Computed values

PtRh2Zr5 [Fmmm, orthorhombic], neutral point defect V(Rh), 32-atom host supercell, chemical potentials taken from the elemental phases by r2SCAN+SOC (remark: doubtful: it includes the strain energy of another functional's geometry) => defect formation enthalpy ΔHf 2.10 eV
Sn4Au3Sr2Ge [P-4m2, tetragonal], neutral point defect Ge(Au) (5-fold site), 30-atom host supercell, chemical potentials taken from the elemental phases by DFT-PBEsol => defect formation enthalpy ΔHf 1.22 eV